Computed values

The Ga–N complex (GaMg–NO) in MgO (space group Fm-3m) (defect charge 0, tetragonal C4v symmetry) was studied in PBEsol at r2SCAN's lattice, where its d(N–Ga) at the defect equals 1.914 Å.